compound & symmetry & functional & result \\
\hline
C$_{11}$H$_5$AuCl$_2$F$_5$N & No. 2 & r2SCAN+rVV10 & electrons per atom (filled shells, C 2p) 2.6; band centre from the valence band top (filled shells, C 2p) -5.13 eV; electrons per atom (filled shells, Cl 3p) 5.4; band centre from the valence band top (filled shells, Cl 3p) -1.52 eV; electrons per atom (filled shells, F 2p) 5.2; band centre from the valence band top (filled shells, F 2p) -6.02 eV \\
Y2AgCuO4 & P-6m2 & DFT (r2SCAN) & electrons per atom (filled shells, Ag 4d) 9.7; band centre from the valence band top (filled shells, Ag 4d) -3.36 eV; electrons per atom (filled shells, Y 4d) 1.2; band centre from the valence band top (filled shells, Y 4d) -3.76 eV; electrons per atom (filled shells, Cu 3d) 9.6; band centre from the valence band top (filled shells, Cu 3d) -1.00 eV \\
Mn$_2$Cm$_3$Sb$_3$O$_{14}$ & No. 166 & r2SCAN+U & electrons per atom (filled shells, Sb 5s) 0.7; band centre from the valence band top (filled shells, Sb 5s) -9.56 eV; electrons per atom (filled shells, Sb 5p) 1.1; band centre from the valence band top (filled shells, Sb 5p) -6.29 eV; electrons per atom (filled shells, O 2p) 5.0; band centre from the valence band top (filled shells, O 2p) -3.95 eV \\
Rb2FeO4 & Pnma & r2SCAN+U & electrons per atom (filled shells, Rb 4p) 6.0; band centre from the valence band top (filled shells, Rb 4p) -8.93 eV; electrons per atom (filled shells, Fe 3d) 5.7; band centre from the valence band top (filled shells, Fe 3d) -4.79 eV; electrons per atom (filled shells, O 2p) 4.8; band centre from the valence band top (filled shells, O 2p) -2.17 eV \\
Sc$_2$FeRh$_5$ & No. 55 & DFT (r2SCAN) & electrons per atom (filled shells, Sc 3d) 1.8; band centre from the Fermi level (filled shells, Sc 3d) -2.55 eV; electrons per atom (filled shells, Fe 3d) 6.4; band centre from the Fermi level (filled shells, Fe 3d) -3.66 eV; electrons per atom (filled shells, Rh 4d) 8.4; band centre from the Fermi level (filled shells, Rh 4d) -2.48 eV \\
Hf4GaSb & P4/mcc & DFT (r2SCAN) & electrons per atom (filled shells, Sb 5s) 1.4; band centre from the Fermi level (filled shells, Sb 5s) -10.79 eV; electrons per atom (filled shells, Sb 5p) 3.5; band centre from the Fermi level (filled shells, Sb 5p) -4.42 eV \\
Co$_2$SbTe$_3$ & No. 6 & DFT (r2SCAN) & electrons per atom (filled shells, Co 3d) 8.0; band centre from the Fermi level (filled shells, Co 3d) -1.99 eV; electrons per atom (filled shells, Sb 5s) 1.8; band centre from the Fermi level (filled shells, Sb 5s) -9.44 eV; electrons per atom (filled shells, Sb 5p) 3.3; band centre from the Fermi level (filled shells, Sb 5p) -3.42 eV \\
ordered La$_2$AsSe$_{0.5}$S$_{0.5}$ & No. 74 & r2SCAN+rVV10 & electrons per atom (filled shells, La 5d) 2.0; electrons per atom (filled shells, La 4f) 0.2; band centre from the Fermi level (filled shells, La 4f) -2.36 eV; electrons per atom (filled shells, As 4s) 1.5; band centre from the Fermi level (filled shells, As 4s) -10.54 eV; electrons per atom (filled shells, As 4p) 3.7 \\
MgCr$_2$O$_6$ & No. 12 & r2SCAN+U & electrons per atom (filled shells, Cr 3d) 3.9; band centre from the valence band top (filled shells, Cr 3d) -4.46 eV; electrons per atom (filled shells, O 2p) 4.8; band centre from the valence band top (filled shells, O 2p) -3.74 eV \\
Hf$_2$IrGa$_2$ & No. 128 & DFT (r2SCAN) & electrons per atom (filled shells, Ga 4p) 2.4; band centre from the Fermi level (filled shells, Ga 4p) -3.33 eV \\
Zr$_2$Mn$_2$Si$_2$C & No. 12 & DFT (r2SCAN) & electrons per atom (filled shells, C 2p) 3.3; band centre from the Fermi level (filled shells, C 2p) -4.10 eV \\
LaPdZn2In & Imm2 & DFT (r2SCAN) & electrons per atom (filled shells, La 5d) 2.2; band centre from the Fermi level (filled shells, La 5d) -2.14 eV; electrons per atom (filled shells, La 4f) 0.2; band centre from the Fermi level (filled shells, La 4f) -1.54 eV; electrons per atom (filled shells, Pd 4d) 9.4; band centre from the Fermi level (filled shells, Pd 4d) -3.20 eV \\